Task: estimate the r2SCAN result for HfRhSn in F-43m.
Answer: smallest principal plasma frequency 3.92 eV, highest Drude plasma frequency along any direction 3.92 eV, rms Fermi velocity 3.26 10⁵ m/s, ρλ figure of merit 11.4 10⁻¹⁶ Ω m², product of bulk resistivity and mean free path along the most favourable axis 11.4 10⁻¹⁶ Ω m² and ρλ along the worst axis 11.4 10⁻¹⁶ Ω m²